According to DD-PBE0 on HSE06 geometries, Te on Si's site next to interstitial F in diamond cubic Si in Fd-3m (charge 0, spin 1/2, about C3v symmetry, nucleus: Si with 4 Si at 2.35 to 2.36 Å, 5.79 Å from the atom with the most spin, mean of 6 alike) (remark: the cell is far too small for this state; sensitive to the k-mesh) has a net spin on the atom (in its Voronoi cell) of 0.006 electrons.

At the hybrid DFT (HSE06) level, Nb at the Zr position complexed with Sc at the Zr position in m-zirconia (charge -1, spin 1/2, about C1 symmetry, nucleus: Zr with 7 O at 2.04 to 2.29 Å, 3.41 Å from the atom with the most spin) shows a net spin on the atom (in its Voronoi cell) of 0.009 electrons, a net s spin on the atom (in its PAW sphere) of 0.003 electrons and a net d spin on the atom (in its PAW sphere) of 0.006 electrons.

According to hybrid DFT (HSE06), F at the C position complexed with Ge at the Si position in 4H-silicon carbide (4H polytype, charge 0, spin 1/2, on the hexagonal site of Si and the quasi-cubic site of C, about C1 symmetry, nucleus: Si with 4 C at 1.86 to 1.89 Å, 3.33 Å from the atom with the most spin) has a net spin on the atom (in its Voronoi cell) of 0.020 electrons, a net s spin on the atom (in its PAW sphere) of 0.005 electrons and a net p spin on the atom (in its PAW sphere) of 0.010 electrons.

At the hybrid DFT (HSE06) level, S at the N position in wurtzite aluminum nitride (charge 0, spin 1/2, about Cs symmetry, nucleus: Al with 4 N at 1.86 to 1.90 Å, 4.99 Å from the atom with the most spin, mean of 2 alike) shows a net spin on the atom (in its Voronoi cell) of 0.011 electrons, a net s spin on the atom (in its PAW sphere) of 0.004 electrons, a net p spin on the atom (in its PAW sphere) of 0.003 electrons and a net d spin on the atom (in its PAW sphere) of 0.001 electrons.

According to hybrid DFT (HSE06), N at the P position complexed with S at the P position in zinc blende gallium phosphide (charge 0, spin 1/2, about Cs symmetry, nucleus: Ga with 1 N at 2.03 Å and 3 P at 2.37 to 2.40 Å, 3.33 Å from the atom with the most spin) (remark: this charge is never the stable one) has a net spin on the atom (in its Voronoi cell) of 0.050 electrons, a net s spin on the atom (in its PAW sphere) of 0.020 electrons, a net p spin on the atom (in its PAW sphere) of 0.020 electrons and a net d spin on the atom (in its PAW sphere) of 0.002 electrons.

According to DD-PBE0 on HSE06 geometries, N at the O position complexed with W at the Hf position in HfZrO$_{4}$ (HZO) in Pc (polar orthorhombic phase, Hf and Zr in alternate (001) planes, charge 0, spin 1/2, on the O site with 2 Hf and 1 Zr at a mean 2.11 Å, about C1 symmetry, nucleus: Hf with 7 O at 2.02 to 2.31 Å, 3.77 Å from the atom with the most spin) has a net spin on the atom (in its Voronoi cell) of 0.004 electrons.

According to DD-PBE0 on HSE06 geometries, the W interstitial in zinc blende GeSi (an ordered alloy, charge +1, spin 1/2, about C3v symmetry, nucleus: Si with 4 Ge at 2.40 to 2.43 Å and 1 W at 2.52 Å, 2.52 Å from the atom with the most spin) (remark: sensitive to the k-mesh) has a net spin on the atom (in its Voronoi cell) of 0.024 electrons.

At the PBEsol on HSE06 geometries level, Cu on Ge's site in diamond-cubic Ge in Fd-3m (at the measured lattice, charge 0, spin 1/2, about Cs symmetry, nucleus: Ge with 1 Cu at 2.30 Å and 3 Ge at 2.45 Å, 2.3 Å from the atom with the most spin) (remark: probably depends on the cell's size; sensitive to the k-mesh) shows a net spin on the atom (in its Voronoi cell) of 0.007 electrons.

According to PBEsol on HSE06 geometries, Al at the Si position complexed with N at the O position in zircon-type hafnium silicate (charge +1, spin 1/2, about C1 symmetry, nucleus: Hf with 7 O at 2.01 to 2.43 Å and 1 N at 2.15 Å, 2.15 Å from the atom with the most spin) (remark: this charge is never the stable one) has a net spin on the atom (in its Voronoi cell) of -0.006 electrons.

At the DD-PBE0 on HSE06 geometries level, In on Hf's site next to Sc on Hf's site in monoclinic HfO2 in P21/c (charge -1, spin 1/2, about C1 symmetry, nucleus: Hf with 7 O at 2.05 to 2.25 Å, 2.1 Å from the atom with the most spin) (remark: a lower, rearranged state exists) shows a net spin on the atom (in its Voronoi cell) of -0.009 electrons.

According to r2SCAN on HSE06 geometries, Ga at the Si position complexed with Mg at the Si position in alpha-quartz silica in P3$_{2}$21 (charge 0, spin 1/2, about C1 symmetry, nucleus: Si with 4 O at 1.58 to 1.72 Å, 2.42 Å from the atom with the most spin) has a net spin on the atom (in its Voronoi cell) of 0.002 electrons.

According to PBEsol on HSE06 geometries, Cd on Sn's site in rutile SnO2 in P42/mnm (charge 0, spin 1, about D2h symmetry, nucleus: Sn with 6 O at 2.06 Å, 7.07 Å from the atom with the most spin, mean of 2 alike) has a net spin on the atom (in its Voronoi cell) of 0.002 electrons.

At the DD-PBE0 on HSE06 geometries level, Y on Al's site next to a vacancy of O in alpha-Al2O3 in R-3c (charge -1, spin 1/2, about C1 symmetry, nucleus: Y with 7 O at 2.12 to 2.99 Å, part of the defect and with the most spin) shows a net spin on the atom (in its Voronoi cell) of 0.364 electrons.

According to DD-PBE0 on HSE06 geometries, Ni at the La position in hexagonal lanthanum oxide (charge -1, spin 1, about C3v symmetry, nucleus: Ni with 4 O at 2.00 to 2.03 Å, part of the defect and with the most spin) has a net spin on the atom (in its Voronoi cell) of 1.771 electrons.

According to PBEsol on HSE06 geometries, As on Ge's site next to Si on Ge's site in rutile GeO2 in P42/mnm (charge 0, spin 1/2, about C2v symmetry, nucleus: Ge with 6 O at 1.87 to 1.92 Å, 2.93 Å from the atom with the most spin) (remark: this charge is never the stable one) has a net spin on the atom (in its Voronoi cell) of 0.010 electrons.

According to hybrid DFT (HSE06), F at the O position complexed with La at the Zr position in zircon-type ZrSiO$_{4}$ (charge -1, spin 1/2, about Cs symmetry, nucleus: F with 1 Si at 1.65 Å, 1 Zr at 2.38 Å and 1 La at 2.54 Å, part of the defect, 2.38 Å from the atom with the most spin) (remark: this charge is never the stable one) has a net spin on the atom (in its Voronoi cell) of 0.034 electrons and a net p spin on the atom (in its PAW sphere) of 0.003 electrons.